An O atom (bonded to 2 Ga and 1 Zn; 3.45 Å from the defect) at an O vacancy holding one H (charge +1; as H on metal; the missing O was bonded to 3 Ga; nearest metals Ga at 1.8 Å, Ga at 1.9 Å, Ga at 2.8 Å, Ga at 3.5 Å and Ga at 3.7 Å) in a-GaZnO (Ga:Zn = 2:1) was studied in LAK on r2SCAN geometries (remark: such values missed their lab check; a learned potential made the glass; includes a lasting rearrangement of the glass), where its C_Q (e²qQ/h) of ¹⁷O equals -4.97 MHz.
Within ωB97M-V//ωB97X-D3(BJ), the gas-phase dissociative electron attachment e⁻ + Ge(OH)(iPr-amd) → Ge(OH) + iPr-amd⁻ (iPr-amd: N,N'-diisopropylacetamidinato) (remark: not checked against measurements) is found to have a 0 K thermochemical limit for the reaction of 1.81 eV.
Within LC-ωPBE-D3(BJ)/SMD//B3LYP-D4, the reaction in which peracetic acid oxidizes the Si–Ge bond of the SiGe model cluster Si(GeH3)(SiH3)(OH)–GeH3 in water (explicit solvation by 3 extra waters, 1 molar etchant, oxidation in more than one elementary step) (remark: this method missed its lab check) is found to have a ΔG of the reactant complex vs. separated reactants (25 °C) of 17.1 kJ mol⁻¹, a Gibbs free energy of the first transition state (Si-O bond formation and 2 H transfers) relative to the separated reactants at 25 °C of 81.7 kJ mol⁻¹, a ΔG(INT) vs. separated reactants (adduct, 25 °C) of 85.6 kJ mol⁻¹ and a ΔG(isolated reactants → TS2) at 25 °C (Ge-O forms while Si-Ge and O-O break in TS2) of 106.7 kJ mol⁻¹.
Within HSE06 on r2SCAN geometries, an O atom (bonded to 2 Ga and 2 Zn; to 2 Ga and 1 Zn without the defect; 2.59 Å from the defect) at interstitial H (charge -1; as H on metal; nearest metals Ga at 1.6 Å, Zn at 2.2 Å, Ga at 2.5 Å, Zn at 2.9 Å and Zn at 3.0 Å) in a-GaZnO (Ga:Zn = 1:1) (remark: such values missed their lab check; a learned potential made the glass; usually not the lowest form at this charge) is found to have a C_Q (e²qQ/h) of ¹⁷O of 3.48 MHz.
AlCl3(ad) → AlCl2(ad) + Cl(ad) on Al/Rh-terminated RhAl(110) precovered with CH2CHCH2 at 3.0 × 10¹⁴ cm⁻² (surface cell area 1.01 nm²) was studied in RPBE//rev-vdW-DF2 (remark: the clean surface's value is doubtful), where its transition-state energy relative to that on the clean surface, both referenced to the gas phase equals 0.97 eV.
A Cl atom (bonded to Al) of intact adsorbed AlCl3 on pristine (-111) facet of m-ZrO2 (at a coverage of 0.75/nm²) was studied in HSE06 ΔSCF on r2SCAN+rVV10 geometries (remark: not checked against measurements; at best metastable, as a reacted form is lower), where its ΔBE(Cl 2p3/2) vs. Cl bonded to Al in AlCl3(g) equals -2.40 eV.
Within harmonic transition-state theory on rev-vdW-DF2, SiHC(CH3)(NCH3)2* dissociation to SiC(CH3)(NCH3)2* and H* on NiSi(010) with mixed Ni/Si termination (indexed with b < a < c) (remark: this method missed its lab check on barriers; the surface itself rearranges; a pose that displaces a surface atom is lower) is found to have a log10 of the reverse rate constant in s⁻¹ at 300 °C, per site at unit coverages of 9.1.
Within LAK on r2SCAN geometries, an O atom (bonded to 3 Ga; 3.99 Å from the defect) at interstitial H (charge +1; as a hydroxyl; nearest metals Ga at 2.5 Å, Ga at 2.6 Å, In at 2.8 Å, Ga at 2.8 Å and In at 2.9 Å) in amorphous In-Ga oxide (In:Ga = 1:5) (remark: such values missed their lab check; a learned potential made the glass) is found to have a C_Q (e²qQ/h) of ¹⁷O of 6.26 MHz.
Within ωB97M-V//ωB97X-D3(BJ), ligand exchange between Nb(CH3)3Cl2 and SiH3N(CH3)2 to give Nb(N(CH3)2)(CH3)2Cl2 and SiH3CH3 in the gas phase (remark: not checked against measurements) is found to have a heat of reaction ΔH at 298 K of -78.3 kJ mol⁻¹, a molar Gibbs energy change on reaction at 100 °C and a pressure of 1 bar of -71.8 kJ mol⁻¹, a molar Gibbs energy change on reaction at 200 °C and a pressure of 1 bar of -70.0 kJ mol⁻¹, a molar Gibbs energy change on reaction at 300 °C and a pressure of 1 bar of -68.2 kJ mol⁻¹ and a molar Gibbs energy change on reaction at 400 °C and a pressure of 1 bar of -66.4 kJ mol⁻¹.
Within r2SCAN ΔSCF on r2SCAN+rVV10 geometries, a C atom (in C10H14IrO4; bonded to H and 2 C; one of 2 alike) of the adsorbed product of the step O-H* + Ir(acac)3 → O-Ir(acac)2* + Hacac on hydroxylated monoclinic HfO2(-111), with 2.3 terminal OH and 2.3 bridging OH per nm² (coverage 0.76 per nm²) (remark: not checked against measurements; the product may have lower forms) is found to have a core-level C 1s binding-energy shift (relative to C bonded to H and 2 C in gaseous Ir(acac)3) of 0.13 eV, an initial-state part of the C 1s shift (relative to C bonded to H and 2 C in gaseous Ir(acac)3) of 0.94 eV and a final-state (screening) part of the C 1s shift (relative to C bonded to H and 2 C in gaseous Ir(acac)3) of -0.81 eV.
Within HSE, C on Zn's site in zinc-blende ZnS in F-43m (with the pure elements as reservoirs) (remark: not checked against measurements) is found to have a defect formation energy at mid-gap of 6.68 eV, a ground-state defect charge for E_F − E_V = E_g/2 of 1 e, a formation energy in the +2 charge state with the Fermi level at the valence band maximum of 4.30 eV, a formation energy in the +1 charge state with the Fermi level at the valence band maximum of 4.99 eV, a formation energy in the 0 charge state with the Fermi level at the valence band maximum of 7.09 eV and a formation energy in the -1 charge state with the Fermi level at the valence band maximum of 9.36 eV.
Within r²SCAN, a Ga atom (bonded to 5 O at 1.87 to 2.18 Å) in amorphous Ga-Zn oxide (Ga:Zn = 5:1) (defect-free, quenched sample 4) (remark: such values missed their lab check; a learned potential made the glass) is found to have a nuclear quadrupole coupling constant C_Q of ⁷¹Ga of 22.0 MHz and an electric field gradient asymmetry parameter of 0.44.
A defect pair of substitutional carbon on the oxygen site and a lithium interstitial defect in β-gallium oxide (charge 0, spin 1/2, on the O site with 4 Ga at a mean 2.01 Å, about C1 symmetry, nucleus: Ga with 3 O at 1.82 to 1.94 Å, 1 C at 1.92 Å and 1 Li at 2.33 Å, 1.92 Å from the atom with the most spin) was studied in DD-PBE0 on HSE06 geometries (remark: this charge is never the stable one), where its local spin population from Voronoi analysis equals 0.006 electrons.
A C atom (in C4H12NSi; bonded to 3 H and Si; one of 2 alike) of reacted SiMe3(NMe2) (split into C4H12NSi (on C and Si) and CH3 (on Si)) on 4H-SiC slab with a bare (11-20) face (at a coverage of 0.93/nm²) was studied in HSE06 ΔSCF on r2SCAN+rVV10 geometries (remark: its lab check passed, but had no case like this; other products may be lower), where its C 1s BE (vs. E_vac of the adsorbate-free surface, one-point calibration to experiment) equals 290.07 eV and its carbon 1s core-electron binding energy shift (ΔCEBE) from the same level in the substrate equals 2.18 eV.
Within DD-RSH-CAM, substitutional arsenic on the aluminum site in InAlP2 in P-4m2, no. 115 is found to have a highest stable charge state of 2 e and a lowest charge state that is stable of -1 e.
An ordered monolayer of the alkene C9H10 (Si-H* + R-CH=CH2 → Si-CH2CH2R*, R = benzyl) on H-terminated Si(111) (one H per surface Si atom) (3.91 × 10¹⁴ molecules/cm², 2 per cell) was studied in optB88-vdW on rev-vdW-DF2 geometries (remark: not checked against measurements), where its energy change per molecule on reaction of the gas with the uncoated surface (negative if energy is released) equals -1.99 eV.
Within r2SCAN+rVV10, the etch step PF3(g) → F (on 3 Y) + PF2 (on 1 O and 1 Y) (PF3 breaking its P-F bond) on bare C-type (bixbyite) Y2O3(111) (1.94 nm² surface cell) is found to have a HOMO level of the slab before the etch step (E_vac = 0) of -5.72 eV, a slab conduction band minimum (CBM) including surface states, relative to vacuum, before reaction of -2.22 eV and a dipole change Δμ per cell along the outward surface normal (adsorbed-product state minus starting surface) of -0.21 e Å.
NH3(ads) on Rh(211) with an initial EtCp coverage of 1.7 per nm² (surface cell area 1.78 nm²) was studied in rev-vdW-DF2 (remark: this method missed its lab check on clean surfaces), where its adsorbate binding energy (negative = attractive) equals -0.98 eV.
C2H4(ads) → 2 CH2(ads) on NiAl(100) with Al termination was studied in rev-vdW-DF2 (remark: not checked against measurements), where its energy change of the surface reaction, each species adsorbed on its own equals -0.40 eV.
Within r2SCAN+rVV10, a shorted metal-ferroelectric-metal structure of Pca2_1 HfO2(111) with Ru(0001) as top and bottom electrodes (6 cation planes thick, hcp Ru strained to fit the film, abrupt single-domain model, polarization counted from cubic fluorite, with 1/2 O added for each outermost cation at its top interface, polarized away from the top interface, planes counted from the interface that the polarization points away from) (remark: not checked against measurements) is found to have a Bader charge averaged over the cations in cation plane 1 of 2.63 e, a Bader charge averaged over the cations in cation plane 2 of 2.66 e, a Bader charge averaged over the cations in cation plane 3 of 2.66 e, a Bader charge averaged over the cations in cation plane 4 of 2.66 e, a Bader charge averaged over the cations in cation plane 5 of 2.66 e and a Bader charge averaged over the cations in cation plane 6 of 2.52 e.
Within RPBE on r2SCAN geometries, vacancy-assisted niobium migration in tantalum diboride (TaB2) in P6/mmm, no. 191 (replacing tantalum, with a tantalum-site vacancy as its partner) (remark: not checked against measurements) is found to have a solute–vacancy binding energy (positive = attractive) of -0.01 eV.
Within HSE06 on r2SCAN geometries, a Zn atom (bonded to 4 O; to 5 O without the defect; 2.32 Å from the defect) at an O vacancy (charge 0; the missing O was bonded to 1 Ga and 3 Zn; nearest metals Zn at 1.6 Å, Ga at 1.7 Å, Zn at 2.3 Å, Zn at 2.5 Å and In at 3.2 Å) in In-Ga-Zn oxide (amorphous, 3:2:1 metal atomic ratio) (remark: such values missed their lab check; a learned potential made the glass) is found to have a C_Q(⁶⁷Zn) of 32.4 MHz.
the gas-phase reaction ZnCl2(NCMe) → ZnCl2 + MeCN (NCMe: acetonitrile) was studied in PBE0-D3(BJ) (remark: not checked against measurements), where its ΔS of reaction at T = 298 K and p = 1 bar equals 103 J/(mol K).
The etch step (*CH2)SiF(CH3)2 + HCl(g) → *CH3 + SiClF(CH3)2(g) (HCl breaking the last Si-C back bond) on OH-terminated SiO2(101) (α-cristobalite, single silanols, 4.9 OH nm⁻²) (1.63 nm² surface cell) was studied in HSE06-D3(BJ)//r2SCAN+rVV10 with a ωB97M-V cluster correction (remark: r2SCAN+rVV10 missed its lab check on barriers), where its activation barrier relative to the adsorbed reactants equals 1.94 eV, its transition-state energy relative to the separated reactants equals 1.54 eV and its ΔE‡_rev (adsorbed products → TS) equals 2.58 eV.
A potassium interstitial defect in YAG (YAG) was studied in DD-RSH-CAM (remark: a lower state may be missing; the carriers may be the host's own; the host's gap may be too wide; this method missed its lab check), where its E(+1/0) - E_VBM equals 7.61 eV and its E_CBM - E(+1/0) equals 0.47 eV.
Within r²SCAN, Ni on La's site in hexagonal La2O3 in P-3m1 (net spin 1 μB at charge -2 and 0 μB at charge -3) (remark: it has rearranged away from the named sites; the carrier changes its orbital on the way; the host also self-traps holes; from an extrapolated curve; such barriers missed their lab check, and real ones can be far lower) is found to have a ΔE_b for hole capture, q = -3 (classical, from potential energy curves along the configuration coordinate) of 1.04 eV.
The reaction NH3(g) + C2H5* → NH2* + C2H6(g) (exchange with a surface group; the molecule's H atom bonds to the surface group's C atom, and the rest of the molecule stays on the surface) at a surface Al atom on H-precovered AlN(0001), reaction site excepted (3/4 ML H, with an H-terminated Al neighbour, 1.00 nm² supercell) was studied in RPBE//r2SCAN+rVV10 (remark: not checked against measurements), where its adsorption energy of the reactant before it reacts (negative values mean binding) equals -1.79 eV, its net reaction energy including product desorption, from separated reactants to separated products equals -1.65 eV, its reaction energy excluding product desorption (separated reactants to adsorbed products) equals -1.60 eV and its energy of desorption of the gaseous product equals -0.05 eV.
A Ga atom (bonded to 4 O at 1.82 to 1.86 Å) (the 2nd highest in coupling of 3 such) in amorphous In-Ga-Zn oxide (In:Ga:Zn = 1:1:2) (defect-free, quenched sample 7) was studied in HSE06 on r2SCAN geometries (remark: such values missed their lab check; a learned potential made the glass), where its nuclear quadrupole coupling constant C_Q of ⁷¹Ga equals -10.3 MHz.
an O vacancy with added H near the interface of SiO2 on the polar faces of 4H-SiC (2.6 Å into the amorphous SiO2 from interface 1, the Si face, (0001), of 4H-SiC against SiO2) was studied in HSE (remark: one site in one model; shallow levels aren't counted; the passivant doesn't stay bonded at the defect), where its stable charge state q at E_F = E_V (4H-SiC) equals 1 e and its most stable charge state when E_F lies at the CBM of 4H-SiC equals -1 e.
Within r2SCAN+rVV10, the band of the twist of NH2 bonded to two Mo (mixed with the rock of NH2 bonded to two Mo; wag of NH2 bonded to two Mo; the lower in wavenumber of 2 such; one mode per cell) at the reacting site after the step N2H4 → NH2* + NH2* (N2H4 dissociates at its N-N bond) on adsorbate-free Mo(110) (cell area 1.1 nm²) (remark: not checked against measurements; the product may have lower forms) is found to have a per-cell infrared absorption intensity for light polarized normal to the surface of 0.0 km/mol.
Within rev-vdW-DF2 with HSE06 band edges, an iron interstitial defect in InAl3As4 in P-43m, no. 215 (atomically ordered alloy, each species in equilibrium with its pure elemental phase) (remark: a lower state may be missing; not checked against measurements) is found to have a defect formation energy at mid-gap of 2.51 eV and a ground-state defect charge for E_F − E_V = E_g/2 of 1 e.
Hf on Ge's site at the Lomer edge dislocation in Ge in Fd-3m (Burgers vector 1/2⟨110⟩, line along ⟨110⟩, glide plane (001), core structure: 5/7 ring, one defect per 16.1 Å of line) was studied in r²SCAN (remark: this method missed its lab check in Si; may be much too strong, as the cell's other dislocations add to the shear; the clean dislocation would itself be charged; the crystal between the cell's cores is strongly sheared), where its defect–dislocation binding energy for q = 0, positive for attraction equals 1.27 eV.